When Ti6AgSn2 in P-62m, hexagonal is calculated with GGA-PBEsol, the lowest optical phonon frequency at Γ (imaginary shown as negative) is 96.19 cm^-1.
When BaAgGa3 in I4mm, tetragonal is calculated with vdW-DF-C09 (remark: doubtful: it includes the strain energy of another functional's geometry), the enthalpy of formation is -0.45 eV per atom.
We ran HSE on GaSc2AlN4 in Cm, monoclinic and found that its enthalpy of formation is -1.32 eV per atom.
We ran r²SCAN on ordered MnS0.25Se0.75 in Cm, monoclinic (remark: not the ground state) and found that its V/N is 25.1 Å^3/atom.
We ran GGA-PBEsol on YPd3Al2 in P6/mmm, hexagonal and found that its calculated Eg is 0.00 eV.
We ran PET-OMat-S (machine-learned potential) on In2ScAlO6 in R-3, rhombohedral and found that its G_VRH is 81.42 GPa, its isotropic Young's modulus in the Voigt–Reuss–Hill (VRH) scheme is 205.5 GPa, its second-order elastic constant C11 is 313.5 GPa, its second-order elastic constant C12 is 125.1 GPa, its second-order elastic constant C13 is 65.18 GPa and its second-order elastic constant C33 is 204.5 GPa.
We ran MS1 on InAlB2N4 in Pm, monoclinic (ε_[001] = -0.75%, uniaxial) and found that its strain energy per atom is 0.678 meV atom⁻¹ and its σ_uniaxial (tensile > 0) is -2.870 GPa.
We ran HSE on Rb2CdF2Cl2 in I4/mmm (at 4.5 GPa) (remark: without LO-TO splitting) and found that its highest phonon wavenumber at q = 0 (without LO–TO splitting) is 380 cm^-1.
We ran HSE on GeSi3C3Sn in R3m and found that its V/N is 13.9 Å^3/atom.
We ran GGA-PBEsol on ε-FeSi-type nickel monosilicide (ε_[001] = +2.4%, uniaxial) and found that its lowest optical phonon frequency at Γ (imaginary shown as negative) is 93.78 cm^-1.
We ran GGA-PBEsol on Mg2Cd4ZnTe7 in R3m, rhombohedral (remark: doubtful) and found that its average ε∞ is 7.863, its lattice thermal conductivity at 300 K, averaged over x, y and z is 3.893 W/m-K, its basal-plane (⊥ c) lattice thermal conductivity at T = 300 K is 4.151 W/m-K, its lattice thermal conductivity κL along c at 300 K is 3.377 W/m-K, its isotopically pure lattice thermal conductivity κ_pure at 300 K, averaged over x, y and z is 3.960 W/m-K and its n∞ (orientational average) is 2.804.
When CsCu3S2 in C2/m, monoclinic is calculated with HSE, the calculated Eg is 1.72 eV.